Calculated properties

With PBE, we obtain for K2NaNb3S9 in P3m1 (remark: doubtful: the cell and its end members may not have kept one structure) an energy of mixing from KNbS3 and NaNbS3 in the R3m structure of 0.706 meV/atom.